Simulation summary

Formula & Space group & System & Theory & Remark & Result \\
\hline
rock-salt HfC & - & +2% biaxial strain in the (111) plane & PET-OMAD-S (machine-learned potential) & - & energy difference ΔE with respect to the unstrained lattice 13.19 meV per atom; avg. in-plane stress (+ = tension) 8.710 GPa \\
Sn2PtS3Se3 & P3m1 & -2.4% uniaxial strain along [0001] & DFT-LDA & doubtful: it relaxed to a cell whose proportions differ from the given one's by over 8% & energy difference ΔE with respect to the unstrained lattice 1.307 meV per atom; stress along the uniaxial loading direction (positive for tension) -0.842 GPa \\
Mn4Al3Si & P4/mmm & +2.25% biaxial strain in the (001) plane, other dimensions held & MACE-MPA-0 (machine-learned potential) & doubtful: it relaxed to a cell whose proportions differ from the given one's by over 8% & energy difference ΔE with respect to the unstrained lattice 10.68 meV per atom; avg. in-plane stress (+ = tension) 5.605 GPa \\
B2NP & Pmn21 & +1.8% shear strain between [100] and [010] & GFN1-xTB (tight binding) & - & energy difference ΔE with respect to the unstrained lattice 1.676 meV per atom; shear stress component 3.383 GPa \\
Nb3B4 & Immm & -0.8% biaxial strain in the (100) plane & MACE-MPA-0 (machine-learned potential) & - & energy difference ΔE with respect to the unstrained lattice 2.624 meV per atom; avg. in-plane stress (+ = tension) -5.025 GPa \\
Ge5SSe2Te2 & R3m & +1% biaxial strain in the (0001) plane & DFT (PBEsol) & - & energy difference ΔE with respect to the unstrained lattice 1.611 meV per atom; avg. in-plane stress (+ = tension) 1.088 GPa \\
AlN & F-43m & -0.75% uniaxial strain along [111] & r2SCAN meta-GGA & - & energy difference ΔE with respect to the unstrained lattice 0.902 meV per atom; stress along the uniaxial loading direction (positive for tension) -3.427 GPa \\
ordered Sc0.75In0.25N & P4/mmm & +1.5% uniaxial strain along [001], other dimensions held & DFT (PBEsol) & - & energy difference ΔE with respect to the unstrained lattice 2.621 meV per atom; stress along the uniaxial loading direction (positive for tension) 4.821 GPa \\
Pb2SeTe & Pmm2 & +0.8% uniaxial strain along [010] & DFT-LDA & - & energy difference ΔE with respect to the unstrained lattice 0.768 meV per atom; stress along the uniaxial loading direction (positive for tension) 1.020 GPa \\
ordered Hf0.75Ti0.25O2 & C2/m & -0.8% biaxial strain in the (001) plane & r2SCAN+D3(BJ) & - & energy difference ΔE with respect to the unstrained lattice 1.534 meV per atom; avg. in-plane stress (+ = tension) -2.571 GPa \\
ottemannite Sn2S3 & Pnma & -1% biaxial strain in the (001) plane & r2SCAN+rVV10 & - & energy difference ΔE with respect to the unstrained lattice 1.105 meV per atom; avg. in-plane stress (+ = tension) -0.756 GPa \\
Na2YBiTe4 & P2/m & -1% biaxial strain in the (100) plane & DFT (PBEsol) & - & energy difference ΔE with respect to the unstrained lattice 0.984 meV per atom; avg. in-plane stress (+ = tension) -0.509 GPa \\
SnSi5 & I-4m2 & +3.6% uniaxial strain along [110], other dimensions held & GFN1-xTB (tight binding) & - & energy difference ΔE with respect to the unstrained lattice 10.54 meV per atom; stress along the uniaxial loading direction (positive for tension) 3.916 GPa \\
K2Cd2OSe2 & C2/m & -1.5% biaxial strain in the (010) plane & SevenNet-0 (machine-learned potential) & - & energy difference ΔE with respect to the unstrained lattice 1.621 meV per atom; avg. in-plane stress (+ = tension) -0.654 GPa \\
TiTaNi2Al4 & Pmm2 & -3% uniaxial strain along [001], other dimensions held & PET-OMat-S (machine-learned potential) & - & energy difference ΔE with respect to the unstrained lattice 9.499 meV per atom; stress along the uniaxial loading direction (positive for tension) -7.149 GPa \\
Sc2InN3 & Immm & +1.6% biaxial strain in the (010) plane, other dimensions held & DFT (PBEsol) & - & energy difference ΔE with respect to the unstrained lattice 7.928 meV per atom; avg. in-plane stress (+ = tension) 6.804 GPa \\
cristobalite-type AlPO4 & I-4 & +2.25% uniaxial strain along [100] & GAM & - & energy difference ΔE with respect to the unstrained lattice 0.595 meV per atom; stress along the uniaxial loading direction (positive for tension) 1.241 GPa \\
Al3PAs2 & I-4m2 & +1.6% biaxial strain in the (110) plane, other dimensions held & DFT (PBEsol) & - & energy difference ΔE with respect to the unstrained lattice 5.731 meV per atom; avg. in-plane stress (+ = tension) 2.579 GPa \\
ScBi2SbS6 & P1 & +2.4% uniaxial strain along [001], other dimensions held & r2SCAN meta-GGA & - & energy difference ΔE with respect to the unstrained lattice 2.716 meV per atom; stress along the uniaxial loading direction (positive for tension) 1.310 GPa \\
ordered Mg0.5Hg0.5Se & P-4m2 & +3.6% biaxial strain in the (001) plane, other dimensions held & r2SCAN+SOC & - & energy difference ΔE with respect to the unstrained lattice 22.38 meV per atom; avg. in-plane stress (+ = tension) 3.366 GPa \\
davemaoite (CaSiO3) & Pm-3m & +2% uniaxial strain along [001], other dimensions held & MACE-MPA-0+D3(BJ) (machine-learned potential) & - & energy difference ΔE with respect to the unstrained lattice 4.258 meV per atom; stress along the uniaxial loading direction (positive for tension) 7.065 GPa \\
CaIrSn & P4/nmm & -1.5% biaxial strain in the (001) plane & PET-OMat-S (machine-learned potential) & - & energy difference ΔE with respect to the unstrained lattice 4.964 meV per atom; avg. in-plane stress (+ = tension) -2.243 GPa \\
Rb2KTeH & P4/mmm & +3% uniaxial strain along [100] & DFT (PBEsol) & - & energy difference ΔE with respect to the unstrained lattice 2.809 meV per atom; stress along the uniaxial loading direction (positive for tension) 0.897 GPa \\
Ag2Cu2TiTe4 & I-42m & +1.5% biaxial strain in the (001) plane, other dimensions held & PET-MAD-S 1.6 (machine-learned potential) & - & energy difference ΔE with respect to the unstrained lattice 3.540 meV per atom; avg. in-plane stress (+ = tension) 1.365 GPa \\